Calculated properties

crystal & case & functional & remark & O K-edge absorption onset at a cross section of 0.25 Mb [eV] & center of gravity of the O K-edge absorption from 528 to 548 eV [eV] & E_peak (O K-edge XAS, peak 1 of 2) [eV] & E_peak (O K-edge XAS, 2nd of 2 peaks) [eV] \\
\hline
a-InGaZnO4 obtained at a quenching rate of 270 K ps⁻¹ & O atom (neighbours Ga at 1.86 Å (which has 4 O), In at 2.10 Å (5 O), In at 2.15 Å (5 O)), defect-free, quenched sample 1, 1 eV broadening, energy scale calibrated to ZnO's measured peak & r2SCAN with half a core hole & such values missed their lab check; a learned potential made the glass & 531.61 & 538.58 & 533.3 & 537.3 \\